First-principles data

DFT-HSE06 predicts that LaAuAsH (P3m1) (remark: doubtful: it includes the strain energy of another functional's geometry) has a ΔHf of -0.91 eV per atom.

DFT-PBEsol gives a (001) slab of intermetallic TiV3 (Cmcm) (6.3 Å thin film) an average DOS within approximately ±0.2 eV of the Fermi level of 1.504 states/eV per atom.

HISS predicts that the (100) surface of Sc5In2Al (I4/mmm) (8.9 Å film) has a workfunction of 3.55 eV.

DFT-HSE06 gives a (10-10) slab of K2Mg2O7Si2 (P-31m) (8.8 Å thin film) a computed energy gap of 4.43 eV.

r2SCAN+SOC predicts that substitutional gold on the nickel site (Au_Ni) in intermetallic WRu2Ni (P4/mmm) (1 in every 8 substituted) has an average DOS within approximately ±0.4 eV of the Fermi level of 0.670 states/eV per atom.

WC gives the (100) surface of Ba4Bi2S (C2/m) (12.3 Å film) an electron affinity of 1.09 eV.

r2SCAN+D3(BJ) predicts that a neutral S vacancy (site 1 of 7) in HfZr3S7Se (P3m1) (36-atom cell) (remark: doubtful: the moment doesn't fit the electron count, so bands are partly filled on this k-mesh) has a net magnetic moment of the simulation cell (spin only) of 1.855 Bohr magnetons and a maximum local spin moment of 0.381 Bohr magnetons.

DFT-r2SCAN gives Fe3IrSi4 (iron iridium silicide) (R3) a cell length a of 6.401 Å and a unit-cell parameter c of 7.839 Å.

DFT-HSE06 gives Zr2Ru3NiSi2Ge (Amm2) a volume per atom of 14.9 Å³ per atom.

mTASK gives PSSb (P1) a computed energy gap of 1.96 eV.

optB88-vdW gives Sr4PtPd5P6 (strontium platinum palladium phosphide) (Immm) an average DOS within approximately ±0.4 eV of the Fermi level of 0.357 states/eV per atom.

r2SCAN+SOC gives TiIrCoSi (titanium iridium cobalt silicide) (F-43m) (remark: not the ground state) a maximum local spin moment of 1.648 Bohr magnetons and a maximum on-site orbital magnetic moment (absolute value) of 0.017 Bohr magnetons.

DFT-r2SCAN predicts that a (10-10) slab of intermetallic MgSn5 (P-62m) (4.9 Å thin film) has a surface formation energy of 0.32 J m⁻².

r2SCAN+SOC gives Ta7MoSi4 (tantalum molybdenum silicide) (C2) (middle one of the dopant pairs) an average DOS within approximately ±0.4 eV of the Fermi level of 0.539 states/eV per atom and a defect–defect interaction energy (negative if attractive) of -0.076 eV.

PET-MAD-S 1.6 (machine-learned potential) predicts that Pd4AuSn (C2/m) has a ΔHf of -0.34 eV per atom.

rVV10 gives substitutional copper on the zinc site (Cu_Zn) in intermetallic Mg5AgZn2 (Fmmm) (1 in every 8 substituted) an average DOS within approximately ±0.4 eV of the Fermi level of 0.320 states/eV per atom.

DFT-PBEsol predicts that a neutral Cu vacancy in KCu2BiCl6 (P-1) (30-atom cell, from the pure elements) (remark: doubtful: it relaxed to a cell whose proportions differ from the given one's by over 8%) has a ΔEf of 0.21 eV.

DFT-r2SCAN predicts that substitutional germanium on the gallium site (Ge_Ga) in intermetallic Ir2ZnGa (Fm-3m) (1 in every 8 substituted) has a cell length a of 6.017 Å, an average nearest-neighbor distance at the 8-coordinate dopant site of 2.579 Å and a per-atom volume change ΔV/V0 of 0.013 %.

DFT-HSE06 gives AsCaCu4Sb (Cmmm) (remark: doubtful: it includes the strain energy of another functional's geometry) a mixing energy relative to CaCu4Sb2 and CaCu4As2 in the P42/mnm structure of 7.889 meV/atom.

DFT-HSE06 predicts that a (11-20) slab of CsNiBr3 (cesium nickel bromide) (P6_3/mmc) (11.1 Å thin film) has a net magnetization of 0.40 Bohr magnetons per atom.

rev-vdW-DF2 gives substitutional tellurium on the chlorine site (Te_Cl) (site 1 of 3) in BrCl5Ru2 (Amm2) (1 in every 20 substituted) an average DOS within approximately ±0.4 eV of the Fermi level of 0.677 states/eV per atom.

HSEsol predicts that a (010) slab of intermetallic Hf2CoAu (P2_1/m) (8.3 Å thin film) has a workfunction of 4.05 eV.

DFT-HSE06 gives intermetallic Au5In (P2/m) an average DOS within approximately ±0.2 eV of the Fermi level of 0.252 states/eV per atom.

vdW-DF predicts that SrLa3Pd4As4 (strontium lanthanum palladium arsenide) (C2/m) has an average DOS within approximately ±0.4 eV of the Fermi level of 0.260 states/eV per atom.